With r²SCAN+U, we obtain for FeCoNiCuO₄ (space group P2₁/m, monoclinic) a calculated density of 6.00 g/cm^3 and an energy relative to competing phases of 35 meV atom⁻¹.
With r2SCAN meta-GGA, we obtain for GaCuO₃ (space group C2/m, monoclinic) a calculated density of 5.83 g/cm^3, an energy relative to competing phases of 80 meV atom⁻¹ and an atomisation energy per atom of 4.33 eV per atom.